Computed values

With DFT (PBEsol), we obtain for Nb diffusion along the Σ11 (113)[1-10] symmetric tilt grain boundary in fcc Ir (remark: the same calculation in r2SCAN missed its lab check) a diffusion barrier of the Nb_IrV_Ir pair along [11̄0] of 1.57 eV and a diffusion barrier of the Nb_IrV_Ir pair along [332̄] of 2.74 eV.